Relaxed structures from a DFT study of these cases:
- interstitial I in TaC (Fm-3m); I takes a site of C and pushes that atom out
- a neutral C vacancy in TaC (Fm-3m)
- I trapped at a vacancy of C in TaC (Fm-3m)
- a neutral Ta vacancy in TaC (Fm-3m)
- I trapped at a vacancy of Ta in TaC (Fm-3m)
- I migration by the interstitial mechanism in TaC (Fm-3m); at rest I takes a site of C and pushes that atom out

They can include metastable forms, forms that only their symmetry keeps from distorting, and reference structures, such as a clean host or a free molecule. Many lattices were held, and may come from another functional. Learned potentials proposed many of the starting structures, and made any amorphous part.

A supercell (64 C, 1 I and 64 Ta atoms), relaxed in r2SCAN:
129
Lattice="0 8.9341 8.9341 8.9341 0 8.9341 8.9341 8.9341 0" pbc="T T T"
Ta 0.02 0.017 0.017
Ta 4.48 4.489 0.011
I 2.243 2.08 2.081
C 4.465 4.47 2.231
Ta 6.71 4.48 2.238
Ta 4.502 6.711 2.227
C 6.697 6.698 2.239
Ta 6.698 8.912 2.23
C 8.92 8.909 2.275
Ta 4.45 4.449 4.45
Ta 4.49 8.929 4.444
Ta 4.48 0.011 4.488
C 4.465 2.23 4.47
Ta 6.71 2.237 4.479
Ta 0.021 4.454 4.454
C 2.23 4.462 4.463
C 6.706 4.471 4.471
Ta 2.234 6.703 4.483
C 4.478 6.698 4.475
Ta 6.699 6.693 4.471
C 8.916 6.683 4.491
C 6.694 8.927 4.474
Ta 8.916 8.942 4.495
C 8.933 11.168 4.469
Ta 11.17 6.604 4.593
C 11.168 8.947 4.605
Ta 11.169 11.202 4.763
Ta 11.17 4.592 6.605
Ta 4.502 2.227 6.71
C 6.697 2.238 6.698
Ta 2.234 4.482 6.704
C 4.478 4.475 6.698
Ta 6.699 4.471 6.694
C 8.916 4.49 6.683
Ta 0.029 6.725 6.724
C 2.234 6.709 6.709
Ta 4.435 6.722 6.723
C 6.691 6.704 6.704
Ta 8.938 6.711 6.711
C 11.169 6.75 6.75
Ta 13.398 6.714 6.715
C 4.468 8.944 6.685
Ta 6.676 8.933 6.711
C 8.917 8.936 6.72
Ta 11.172 8.92 6.742
C 13.42 8.936 6.722
C 6.7 11.173 6.697
Ta 8.897 11.159 6.719
C 8.927 13.408 6.698
C 11.166 11.164 6.791
C 2.241 9.463 8.527
Ta 6.697 2.23 8.913
C 8.921 2.275 8.91
Ta 4.49 4.444 8.929
C 6.694 4.475 8.927
Ta 8.917 4.494 8.942
C 11.167 4.605 8.947
C 4.468 6.685 8.944
Ta 6.677 6.711 8.933
C 8.917 6.72 8.937
Ta 11.172 6.742 8.92
C 13.42 6.722 8.936
Ta 4.473 8.944 8.945
C 6.673 8.935 8.935
Ta 8.912 8.94 8.94
C 11.171 8.949 8.949
Ta 13.423 8.941 8.942
C 15.661 8.932 8.932
C 4.474 11.207 8.91
Ta 6.72 11.165 8.907
C 8.934 11.161 8.932
Ta 11.161 11.166 8.909
C 13.402 11.161 8.931
C 11.169 13.333 8.942
C 6.705 13.409 8.928
Ta 8.914 13.375 8.928
Ta 11.171 15.443 8.903
Ta 6.719 15.647 8.936
C 8.936 15.617 8.944
C 2.242 8.527 9.464
C 11.171 11.134 11.135
C 8.933 4.469 11.168
Ta 11.171 4.763 11.203
C 6.7 6.696 11.173
Ta 8.897 6.718 11.16
C 11.166 6.791 11.164
C 4.474 8.909 11.208
Ta 6.72 8.908 11.166
C 8.933 8.932 11.161
Ta 11.161 8.909 11.166
C 13.402 8.931 11.161
Ta 4.809 11.189 11.19
C 6.828 11.158 11.157
Ta 8.901 11.157 11.157
Ta 13.438 11.164 11.164
C 15.514 11.161 11.161
Ta 17.534 11.181 11.179
C 8.935 13.37 11.164
Ta 11.174 13.354 11.168
C 13.403 13.373 11.16
Ta 15.618 13.415 11.171
C 11.17 15.411 11.216
Ta 8.884 15.573 11.174
Ta 13.448 15.574 11.174
Ta 11.136 17.393 11.475
C 11.168 8.942 13.333
C 8.927 6.698 13.408
C 6.705 8.928 13.409
Ta 8.914 8.928 13.375
C 8.934 11.164 13.371
Ta 11.173 11.168 13.354
C 13.403 11.16 13.374
Ta 15.618 11.172 13.416
Ta 8.943 13.398 13.398
C 11.167 13.362 13.362
Ta 13.394 13.395 13.396
C 15.636 13.404 13.404
C 13.419 15.621 13.424
Ta 15.639 15.629 13.409
Ta 11.171 8.902 15.443
C 11.169 11.215 15.412
Ta 6.719 8.936 15.647
C 8.936 8.944 15.617
Ta 8.884 11.173 15.574
Ta 13.448 11.174 15.573
C 13.418 13.424 15.621
Ta 15.639 13.409 15.629
C 15.645 15.637 15.638
Ta 11.139 11.475 17.393

A supercell (64 C, 1 I and 64 Ta atoms), relaxed in r2SCAN:
129
Lattice="0 8.9341 8.9341 8.9341 0 8.9341 8.9341 8.9341 0" pbc="T T T"
I 2.175 2.292 2.234
C 4.468 4.532 2.233
Ta 6.777 4.56 2.228
Ta 8.841 6.623 2.24
Ta 4.501 6.73 2.232
C 6.679 6.722 2.234
Ta 6.671 8.899 2.236
C 8.868 8.933 2.234
C 4.477 2.265 4.487
Ta 0.014 4.447 4.457
C 2.233 4.477 4.47
Ta 4.451 4.489 4.484
C 6.711 4.476 4.479
Ta 2.238 6.721 4.484
C 4.47 6.719 4.484
Ta 6.696 6.712 4.478
C 8.927 6.691 4.478
C 6.685 8.932 4.482
C 11.139 8.927 4.487
Ta 8.921 8.957 4.481
C 8.928 11.167 4.469
Ta 11.185 11.176 4.813
Ta 4.493 2.226 6.709
C 6.703 2.234 6.694
Ta 8.912 2.239 6.686
Ta 2.228 4.488 6.716
C 4.473 4.476 6.708
Ta 6.707 4.466 6.704
C 8.931 4.47 6.696
Ta 11.163 4.493 6.677
C 2.233 6.698 6.708
Ta 4.467 6.715 6.719
C 6.703 6.698 6.703
Ta 8.93 6.693 6.691
C 11.169 6.7 6.695
Ta 2.24 8.908 6.693
C 4.47 8.932 6.735
Ta 6.689 8.93 6.715
C 8.927 8.93 6.704
Ta 11.172 8.906 6.715
C 13.403 8.931 6.667
Ta 4.494 11.162 6.687
C 6.701 11.166 6.707
Ta 8.908 11.172 6.725
Ta 6.708 13.404 6.711
C 8.931 13.404 6.706
Ta 8.935 15.628 6.698
C 11.165 11.164 6.832
Ta 8.911 0.016 8.918
C 8.924 2.233 8.932
C 6.697 4.461 8.923
Ta 8.953 4.452 8.946
C 11.168 4.472 8.933
Ta 13.378 4.479 8.922
Ta 2.25 6.687 8.933
C 4.478 6.676 8.93
Ta 6.705 6.689 8.928
C 8.939 6.7 8.922
Ta 11.175 6.732 8.918
C 13.402 6.715 8.92
Ta 15.623 6.705 8.924
C 2.201 8.923 8.915
C 6.718 8.921 8.929
Ta 8.963 8.935 8.914
C 11.179 8.943 8.933
Ta 13.397 8.939 8.939
C 15.615 8.93 8.918
C 4.474 11.196 8.915
Ta 6.724 11.154 8.934
C 8.941 11.166 8.939
Ta 11.161 11.16 8.899
C 13.39 11.155 8.934
Ta 15.614 11.162 8.918
C 6.709 13.408 8.925
Ta 8.944 13.394 8.935
C 11.171 13.392 8.939
Ta 13.393 13.37 8.913
C 8.924 15.623 8.923
Ta 4.441 8.96 9.025
C 8.926 4.474 11.168
Ta 11.154 4.847 11.174
C 6.754 6.647 11.168
Ta 8.939 6.722 11.173
C 11.191 6.859 11.167
C 4.828 8.575 11.168
Ta 6.896 8.843 11.169
Ta 11.163 8.928 11.166
C 13.395 8.94 11.168
C 9.012 8.956 11.17
C 3.865 9.534 11.168
C 6.837 11.149 11.168
C 15.476 11.144 11.169
Ta 8.941 11.178 11.164
C 11.17 11.165 11.168
Ta 13.406 11.172 11.17
Ta 17.488 11.181 11.162
Ta 4.815 11.368 11.179
C 13.379 13.322 11.167
C 8.96 13.375 11.168
Ta 11.157 13.394 11.172
Ta 15.613 13.396 11.163
Ta 13.492 15.439 11.167
C 11.186 15.499 11.168
Ta 10.963 17.52 11.157
Ta 4.441 8.96 13.311
Ta 6.712 6.696 13.409
C 8.94 6.703 13.413
C 6.725 8.923 13.407
Ta 8.965 8.942 13.423
C 11.18 8.945 13.402
Ta 13.396 8.938 13.397
Ta 6.714 11.151 13.403
C 8.943 11.164 13.397
Ta 11.175 11.173 13.437
C 13.392 11.156 13.403
Ta 15.603 11.159 13.418
Ta 8.941 13.391 13.401
C 11.169 13.394 13.397
Ta 13.399 13.372 13.422
C 15.635 13.396 13.414
Ta 11.181 15.611 13.402
C 13.414 15.617 13.407
C 11.171 11.169 15.504
Ta 6.685 8.934 15.617
C 8.924 8.928 15.628
C 13.405 13.408 15.632
Ta 13.405 15.646 15.621
C 15.636 15.632 15.633
Ta 11.158 11.149 17.523

A supercell (63 C, 1 I and 64 Ta atoms), relaxed in r2SCAN:
128
Lattice="0 8.9341 8.9341 8.9341 0 8.9341 8.9341 8.9341 0" pbc="T T T"
Ta 0.009 0.009 0.01
Ta 4.451 4.452 0.014
I 2.233 2.234 2.233
C 4.47 4.47 2.233
Ta 6.713 4.489 2.232
Ta 4.488 6.713 2.232
C 6.7 6.7 2.234
Ta 8.912 6.688 2.235
Ta 6.687 8.912 2.235
C 8.929 8.93 2.234
Ta 4.452 0.013 4.452
C 4.47 2.233 4.471
Ta 6.713 2.231 4.489
Ta 0.013 4.452 4.452
C 2.232 4.471 4.471
Ta 4.457 4.457 4.457
C 6.709 4.474 4.474
Ta 2.231 6.713 4.489
C 4.473 6.709 4.474
Ta 6.704 6.704 4.47
C 8.929 6.695 4.471
Ta 11.164 6.673 4.491
C 6.694 8.929 4.471
Ta 8.948 8.948 4.454
C 11.167 8.932 4.469
Ta 6.672 11.164 4.491
C 8.932 11.167 4.469
Ta 11.179 11.179 4.819
Ta 4.488 2.232 6.713
C 6.7 2.233 6.701
Ta 8.912 2.235 6.688
Ta 2.231 4.489 6.713
C 4.473 4.474 6.709
Ta 6.704 4.469 6.705
C 8.929 4.471 6.695
Ta 11.164 4.491 6.673
C 2.233 6.7 6.701
Ta 4.469 6.704 6.705
C 6.7 6.7 6.7
Ta 8.928 6.696 6.696
C 11.167 6.7 6.701
Ta 13.406 6.704 6.705
Ta 2.235 8.912 6.688
C 4.471 8.929 6.695
Ta 6.695 8.928 6.696
C 8.929 8.929 6.704
Ta 11.17 8.91 6.728
C 13.405 8.93 6.706
Ta 4.49 11.164 6.673
C 6.7 11.167 6.701
Ta 8.909 11.171 6.728
Ta 6.704 13.406 6.705
C 8.929 13.405 6.706
C 11.164 11.165 6.838
Ta 6.687 2.235 8.912
C 8.93 2.234 8.931
C 6.694 4.471 8.93
Ta 8.948 4.453 8.949
C 11.167 4.468 8.933
Ta 2.234 6.688 8.912
C 4.471 6.695 8.93
Ta 6.695 6.696 8.929
C 8.929 6.704 8.929
Ta 11.17 6.728 8.91
C 13.405 6.706 8.93
C 2.233 8.93 8.931
Ta 4.453 8.949 8.949
C 6.703 8.929 8.929
Ta 8.937 8.938 8.938
C 11.167 8.94 8.94
Ta 13.397 8.94 8.94
C 15.625 8.927 8.927
C 4.468 11.167 8.933
Ta 6.728 11.171 8.91
C 8.94 11.168 8.94
Ta 11.161 11.161 8.912
C 13.393 11.167 8.941
C 6.705 13.405 8.93
Ta 8.939 13.397 8.94
C 11.167 13.394 8.941
Ta 13.395 13.395 8.938
C 8.927 15.626 8.927
Ta 6.672 4.491 11.165
C 8.932 4.468 11.168
Ta 11.179 4.82 11.18
Ta 4.49 6.673 11.165
C 6.7 6.7 11.168
Ta 8.909 6.728 11.171
C 11.164 6.839 11.165
C 4.468 8.932 11.168
Ta 6.728 8.91 11.171
C 8.94 8.94 11.168
Ta 11.161 8.913 11.161
C 13.393 8.941 11.168
Ta 4.819 11.179 11.18
C 6.838 11.165 11.165
Ta 8.912 11.161 11.161
C 11.167 11.168 11.167
Ta 13.422 11.174 11.174
C 15.496 11.17 11.17
Ta 17.515 11.155 11.156
C 8.941 13.394 11.168
Ta 11.173 13.422 11.174
C 13.394 13.395 11.167
C 11.17 15.497 11.17
Ta 11.154 17.516 11.156
Ta 6.704 6.705 13.407
C 8.929 6.706 13.406
C 6.705 8.929 13.406
Ta 8.939 8.94 13.398
C 11.167 8.941 13.394
Ta 13.395 8.938 13.395
C 8.941 11.167 13.394
Ta 11.173 11.173 13.422
C 13.394 11.167 13.395
Ta 8.937 13.395 13.395
C 11.166 13.395 13.395
Ta 13.396 13.397 13.397
C 15.63 13.406 13.406
C 13.405 15.631 13.406
C 11.17 11.17 15.496
C 8.926 8.927 15.626
C 13.405 13.405 15.631
C 15.634 15.634 15.635
Ta 17.865 15.63 15.631
Ta 15.63 17.865 15.631
Ta 11.154 11.154 17.515
Ta 15.63 15.63 17.866

A supercell (64 C, 1 I and 63 Ta atoms), relaxed in r2SCAN:
128
Lattice="0 8.9341 8.9341 8.9341 0 8.9341 8.9341 8.9341 0" pbc="T T T"
Ta 4.466 4.466 0
Ta 6.645 6.646 0.003
C 2.239 2.239 2.239
C 4.466 4.467 2.237
C 6.695 6.696 2.237
C 8.935 8.936 2.204
Ta 8.934 6.646 2.288
Ta 6.645 8.934 2.288
Ta 4.466 -0.001 4.466
C 4.466 2.236 4.467
Ta -0.001 4.466 4.466
C 2.236 4.467 4.467
Ta 4.467 4.468 4.467
C 6.695 4.466 4.466
Ta 8.933 4.467 4.466
C 4.466 6.696 4.466
Ta 6.709 6.71 4.457
C 8.933 6.703 4.479
Ta 11.156 6.711 4.464
Ta 4.466 8.933 4.466
C 6.702 8.933 4.479
Ta 8.932 8.933 4.505
C 11.165 8.934 4.477
Ta 6.711 11.156 4.464
C 8.933 11.165 4.477
Ta 11.156 11.158 4.473
Ta 6.646 0.003 6.646
Ta 8.934 2.287 6.647
Ta 0.003 6.647 6.647
Ta 2.285 8.934 6.648
C 6.695 2.236 6.696
C 4.466 4.466 6.696
Ta 6.709 4.456 6.71
C 8.933 4.479 6.703
Ta 11.156 4.463 6.711
C 2.236 6.696 6.696
Ta 4.456 6.709 6.71
C 6.697 6.697 6.698
Ta 8.939 6.681 6.681
C 11.168 6.696 6.696
Ta 13.394 6.709 6.71
C 4.478 8.933 6.703
Ta 6.68 8.939 6.68
C 8.931 8.932 6.706
Ta 11.181 8.934 6.686
C 13.39 8.934 6.702
Ta 4.462 11.157 6.712
C 6.695 11.169 6.696
Ta 8.933 11.181 6.686
C 11.171 11.171 6.698
Ta 13.403 11.156 6.711
Ta 6.709 13.395 6.71
C 8.933 13.391 6.702
Ta 11.155 13.403 6.711
C 8.936 2.202 8.936
Ta 6.646 2.288 8.933
Ta 4.466 4.467 8.934
C 6.702 4.479 8.934
Ta 8.932 4.504 8.934
C 11.165 4.476 8.934
Ta 2.286 6.647 8.934
C 4.478 6.703 8.934
Ta 6.68 6.681 8.939
C 8.931 6.705 8.932
Ta 11.181 6.686 8.933
C 13.39 6.702 8.934
C 2.202 8.936 8.936
Ta 4.503 8.932 8.933
C 6.705 8.931 8.932
Ta 8.933 8.933 8.934
C 11.161 8.935 8.936
Ta 13.362 8.934 8.936
C 15.663 8.931 8.931
I 17.862 8.931 8.935
C 4.476 11.165 8.934
Ta 6.685 11.182 8.934
C 8.935 11.161 8.936
Ta 11.186 11.185 8.928
C 13.388 11.164 8.934
C 6.701 13.39 8.934
Ta 8.934 13.363 8.935
C 11.164 13.389 8.934
C 8.93 15.664 8.932
Ta 6.711 4.463 11.156
C 8.933 4.477 11.166
Ta 11.157 4.472 11.158
Ta 4.462 6.712 11.156
C 6.696 6.696 11.169
Ta 8.934 6.685 11.182
C 11.171 6.698 11.171
Ta 13.403 6.711 11.156
C 4.476 8.934 11.166
Ta 6.685 8.934 11.183
C 8.935 8.935 11.162
Ta 11.186 8.928 11.186
C 13.388 8.934 11.165
Ta 4.471 11.157 11.158
C 6.698 11.171 11.171
Ta 8.928 11.186 11.185
C 11.169 11.17 11.17
Ta 13.409 11.157 11.158
C 15.63 11.171 11.171
Ta 17.864 11.22 11.219
Ta 6.71 13.403 11.156
C 8.933 13.388 11.165
Ta 11.157 13.41 11.158
C 13.401 13.401 11.172
C 11.171 15.631 11.172
Ta 11.219 17.865 11.219
Ta 6.709 6.71 13.396
C 8.933 6.702 13.39
Ta 11.155 6.71 13.405
C 6.701 8.933 13.39
Ta 8.934 8.934 13.363
C 11.164 8.934 13.389
Ta 6.71 11.156 13.404
C 8.933 11.165 13.389
Ta 11.157 11.158 13.411
C 13.401 11.172 13.401
C 11.171 13.401 13.401
Ta 13.4 13.4 13.4
C 15.63 13.4 13.4
C 13.4 15.631 13.4
C 11.171 11.172 15.631
C 13.4 13.4 15.631
C 15.627 15.628 15.628
C 8.931 8.93 15.664
Ta 11.219 11.218 17.864
